Calculated properties

The (100) face of KFeAgF6 (space group No. 5) (11.8-Å-thick slab) was studied in optB88-vdW, where its E_vac − E_CBM equals 6.82 eV.

Within DD-RSH-CAM, Hg incorporated on the Tl sublattice in NaTl2AlF6 (space group No. 225) (1-in-8 replacement) (remark: doubtful) is found to have a calculated largest gap near EF of 3.438 eV.

A 2D sheet of CrSeI (space group No. 59) (2 ML) was studied in HSEsol, where its calculated band gap equals 0.92 eV.

The (001) surface of ZnVO3 (space group P-1) (19.9 Å film) was studied in HSE06, where its surface energy γ equals 0.49 J m-2.

Within HSE03, Sr4BiP2 (space group No. 122) is found to have a bulk modulus B of 33 GPa.

A neutral Ir vacancy in Hf2IrAl3 (space group R-3m) (24-atom cell, from the pure elements) was studied in r2SCAN, where its defect formation enthalpy ΔHf equals 3.83 eV.

MnFe2Ni (space group No. 187) was studied in PET-OMat-S (machine-learned potential), where its arithmetic mean of the Voigt and Reuss shear moduli equals 107.0 GPa, its E_Hill equals 255.5 GPa, its single-crystal elastic constant C11 equals 305.7 GPa, its single-crystal elastic constant C12 equals 89.07 GPa, its single-crystal elastic constant C13 equals 38.54 GPa and its single-crystal elastic constant C33 equals 310.6 GPa.

Within PBEsol, a neutral Fe-on-Ni antisite defect in Fe2CoNi (space group No. 8) (36-atom supercell) is found to have a DOS within ~0.4 eV of EF of 1.375 states/eV per atom, a degree of spin polarisation around EF of -20.16 % and a maximum local spin moment of 2.643 μ_B.

Within LDA, Zr2VAuN (space group No. 123) is found to have a DOS within ~0.4 eV of EF of 0.783 states/eV per atom.

PdAuIn4 (space group No. 123) was studied in r2SCAN, where its atomic volume equals 22.6 Å³/atom.

Cd substituting for In in Ni3InN (space group Pm-3m) (1 in 8) was studied in LDA (remark: doubtful: it includes the strain energy of another functional's geometry), where its substitution energy equals -0.05 eV.

Within HSE06, Cl incorporated on the O sublattice (site 1 of 2) in trirutile WV2O6 (1-in-24 replacement) is found to have a total spin moment per cell of 17 μ_B and a maximum local spin moment of 1.970 μ_B.

Within HSE06, a neutral O monovacancy in a sheet of LaOAt (24-atom supercell) is found to have an E_vac − E_CBM of 2.33 eV.

TiRe2S3Se3 (space group No. 8) was studied in HSE06+D3(BJ), where its CBM effective mass equals 0.74 m_e.

Within r2SCAN, VAl5 (space group P6322) is found to have a net spin moment of 0.14 Bohr magnetons per atom.

Within r2SCAN, a neutral C self-interstitial in Ge6C (space group No. 160) (42-atom supercell) is found to have a DOS within ~0.4 eV of EF of 0.070 states/eV per atom.

A neutral S vacancy (site 2 of 2) in a sheet of Pt3TeS4Se (36-atom cell, from the pure elements) was studied in MACE-MPA-0 (machine-learned potential), where its defect formation enthalpy ΔHf equals 1.91 eV.

Within PBEsol, the (100) face of Ti6RuFe (space group No. 139) (8.5-Å-thick slab) is found to have a surface energy γ of 2.06 J m-2.

Within EAM (force field), the (11-20) face of Ag3Cu (space group No. 166) (12.7-Å-thick slab) is found to have a surface energy γ of 1.02 J m-2.

A neutral La monovacancy (15-fold site) in Mg3La4Co2 (space group No. 10) (36-atom supercell) was studied in r2SCAN+SOC, where its DOS within ~0.4 eV of EF equals 0.843 states/eV per atom.

Within HSE06, a neutral In interstitial in Sr3Ag2In9 (space group C2/m) (28-atom cell, from the pure elements) (remark: doubtful: it includes the strain energy of another functional's geometry) is found to have a defect formation enthalpy ΔHf of 1.75 eV.

Pb incorporated on the Sn sublattice in zeta′-Au5Sn (1-in-4 replacement) was studied in HSE06, where its DOS within ~0.4 eV of EF equals 0.222 states/eV per atom.

Ca incorporated on the Sr sublattice (14-fold site) in Sr3CuSn3 (space group No. 2) (1-in-12 replacement) was studied in r2SCAN, where its lattice parameter along the a axis equals 4.850 Å, its lattice parameter b equals 6.341 Å, its c-axis length equals 15.03 Å, its ⟨dNN⟩ (dopant site, 14-fold coordination) equals 3.721 Å and its change in average atomic volume equals -1.017 %.

Within PBEsol, a neutral F monovacancy in Na3MoO3F3 (space group No. 146) (relative to the pure elements, supercell of 30 atoms) is found to have a defect formation enthalpy ΔHf of 5.27 eV.

The (001) surface of K2TlVSe4 (space group I-42m) (7.6 Å film) was studied in HSE06, where its calculated Eg (direct) equals 2.474 eV.

Within MACE-MPA-0 (machine-learned potential), CaTaNi4Pd2 (space group No. 115) is found to have an atomic volume of 14.5 Å³/atom.

In7P4As2Sb (space group No. 8) was studied in r2SCAN, where its lattice parameter along the a axis equals 7.413 Å, its lattice parameter b equals 4.280 Å and its c-axis length equals 24.65 Å.

Zr2ZnIn (space group No. 69) was studied in SOGGA, where its DOS within ~0.4 eV of EF equals 0.746 states/eV per atom.

Within PBEsol+D3(BJ), a neutral Zn monovacancy (site 1 of 3) in MgZn3O4 (space group No. 11) (32-atom supercell) is found to have a total spin moment per cell of 2.001 μ_B and a maximum local spin moment of 0.164 μ_B.

Within r2SCAN, Y incorporated on the Ba sublattice in BaCu2O2 (space group No. 141) (1-in-6 replacement) is found to have a substitution energy of -0.02 eV.

Within HSE06, FrCsTeCl6 (space group No. 216) is found to have a calculated band gap of 3.58 eV.

Within HSE06, Nd incorporated on the Gd sublattice (9-fold site) in monoclinic Gd2SiO5 (1-in-8 replacement) is found to have a calculated energy gap between occupied and unoccupied states of 5.813 eV, a total spin moment per cell of 52 μ_B and a maximum local spin moment of 6.848 μ_B.